First-principles data

Pd2Se3 (space group Cmcm, No. 63), isolated sheet, 3L; TASK; valence band maximum below the vacuum level 4.82 eV
CdGa4Bi4S (space group R3m), (010) surface, 6.6 Å film; r2SCAN+D4; valence band maximum below the vacuum level 4.51 eV
Bi2Te2Se (space group P21/m), (001) surface, 11.9 Å film; r2SCAN; valence band maximum below the vacuum level 4.35 eV
Zn4HgS2Te3 (space group R3m, No. 160), (11-20) slab, 4.1 Å thick film; PBEsol; valence band maximum below the vacuum level 5.59 eV
AuKSe (space group Cmcm, No. 63), (010) slab, 12.2 Å thick film; HSE06; valence band maximum below the vacuum level 4.91 eV
Ta2TiO6 (space group P42/mnm), (001) surface, 8.9 Å film; PBEsol; valence band maximum below the vacuum level 4.28 eV
RhTeBr (space group C2/m), sheet, 1 layer; HISS+SOC; valence band maximum below the vacuum level 6.56 eV
Ag2HgSiS3Se (space group Cm), (010) surface, 11.8 Å film; PBEsol; valence band maximum below the vacuum level 5.91 eV
Al2Ga2NP3 (space group Cm, No. 8), (010) slab, 9.1 Å thick film; TASK; valence band maximum below the vacuum level 5.60 eV
InBNP (space group Cm, No. 8), (010) slab, 7.5 Å thick film; LDA; valence band maximum below the vacuum level 4.83 eV
AsP (space group P3m1), sheet, 1 layer; rVV10 (remark: doubtful); valence band maximum below the vacuum level 6.17 eV
PtHgCl6 (space group C2/m, No. 12), isolated sheet, 1-layer-thick film; HISS; valence band maximum below the vacuum level 8.29 eV